1. (11-20) hexagonal BaKSb surface in P63/mmc, hexagonal, 11.9 Å film: HSE06 hybrid DFT nearest-neighbor distance averaged over all atoms 3.513 angstrom, geometric slab thickness excluding atomic radii 9.403 angstrom, separation of the closest pair of atoms 3.353 angstrom